First-principles data

[PET-OMat-S (machine-learned potential)] CuAg6Sb2 in P-62m (remark: without LO-TO splitting): highest optical phonon frequency at Γ = 199 cm^-1